At the r²SCAN level, a defect pair of a nitrogen dopant on a selenium site and a selenium vacancy defect in zinc(II) selenide (ZnSe) shows a (+/-) thermodynamic transition level above the valence band edge of 1.32 eV. According to r2SCAN+rVV10 with HSE06 band edges, aluminum on the silicon site in dehydroxylated pyrophyllite (Al<sub>2</sub>Si<sub>4</sub>O<sub>11</sub>) (site 2i at 0.41 0.14 0.3) (remark: further charges may be stable) has an acceptor ionization energy (0/-) of 2.08 eV and a (0/-) thermodynamic transition level below the conduction band edge of 4.04 eV.